Formula & Symmetry & System & Functional & Remark & Work function Φ [eV] & experiment \\
\hline
CoGaRuZr(110) surface & #216 & 8.6 Å thick film & r2SCAN meta-GGA & - & 4.13 & - \\
Pt5PdCu4 & P4/mmm & (110) surface, 7.7 Å film & r2SCAN meta-GGA & - & 5.25 & - \\
Al₃Co₄Ni(11-20) surface & #160 & 5.2 Å thick film & r2SCAN meta-GGA & doubtful & 4.28 & - \\
S₆Sn₅(010) surface & #12 & 5.6 Å thick film & optB86b-vdW & - & 4.94 & - \\
CrGe2 & Pnma & (001) surface, 8.2 Å film & DFT-LDA & - & 3.73 & - \\
ZrPtZnIn & - & (110) film, about 9 Å thick & r2SCAN meta-GGA & - & 4.42 & - \\
Cu₂InZr(110) surface & #225 & 6.7 Å thick film & DFT (PBEsol) & - & 4.46 & - \\
Co₄NiPd(11-20) surface & #187 & 3.8 Å thick film & WC & - & 4.25 & - \\
Ag₃Al(100) surface & #12 & 6.0 Å thick film & r2SCAN meta-GGA & - & 4.32 & - \\
AlCoNb(010) surface & #62 & 3.9 Å thick film & r2SCAN meta-GGA & - & 4.58 & - \\
Mo₃V₈(001) surface & #12 & 11.3 Å thick film & r2SCAN meta-GGA & - & 4.00 & - \\
CoCuInBi & Pmc21 & (010) surface, 5.5 Å film & r2SCAN meta-GGA & doubtful & 4.39 & - \\
AgPt₃(11-20) surface & #166 & 5.5 Å thick film & HISS & - & 5.33 & - \\
ZrNiSi & I4/mmm & (001) surface, 12.9 Å film & r2SCAN meta-GGA & - & 2.91 & - \\
AuCoIn₃(11-20) surface & #156 & 6.7 Å thick film & BEEF-vdW & - & 4.49 & - \\
AgZn₄(101) surface & #139 & 8.2 Å thick film & DFT (PBEsol) & - & 4.40 & - \\
NiRu₄(010) surface & #71 & 5.5 Å thick film & r2SCAN meta-GGA & - & 4.89 & - \\
AlAu₆Pd₂ & - & (100)-oriented slab, ~14 Å thick, indexed on the ordered crystal's axes, outermost Au replaced by Pt & HSE06 hybrid DFT & - & 5.07 & - \\
AlC₂Nb₄P(11-20) surface & #187 & 7.9 Å thick film & DFT (PBEsol) & - & 3.76 & - \\
Hf₂InPd₃(10-10) surface & #164 & 12.0 Å thick film & r2SCAN meta-GGA & - & 4.19 & - \\
Sc2Rh6B & Fm-3m & (111) surface, 18.3 Å film & DFT (PBEsol) & - & 4.68 & - \\
InNbS₂(11-20) surface & #187 & 9.8 Å thick film & optB86b-vdW & - & 4.39 & - \\
Cl₂CuLi₄N(100) surface & #71 & 9.0 Å thick film & r2SCAN+D3(BJ) & - & 3.07 & - \\
CaHgSn & P63mc & (10-10) surface, 8.3 Å film & DFT-LDA & - & 4.27 & - \\
Cu₃Ni₂Ru₂(11-20) surface & #160 & 5.1 Å thick film & HSE06 hybrid DFT & doubtful: the cells may be in different spin or electronic states, so their differences needn't come from the stated change & 4.33 & - \\
CuHfPd(110) surface & #107 & 14.3 Å thick film & HSE06 hybrid DFT & - & 4.39 & - \\
Pt (platinum) & - & (311) face, 3.5 Å thick film & HSE12s & - & 5.35 & Pt (Fm-3m): work function = 5.65 eV (thermionic) \\
IrMg₂Si₂(100) surface & #127 & 15.5 Å thick film & r2SCAN+SOC & - & 4.09 & - \\
WReS4 & Pmmn & sheet, 1 layer & vdW-DF3-opt2 & - & 4.66 & - \\
InMgSr₃(001) surface & #63 & 11.5 Å thick film & DFT (PBEsol) & - & 2.89 & - \\
Cu₅Rh(100) surface & #65 & 5.5 Å thick film & vdW-DF-C09 & doubtful & 4.93 & - \\
AgAu₂Zn₄(0001) surface & #166 & 13.8 Å thick film & r2SCAN meta-GGA & doubtful & 4.18 & - \\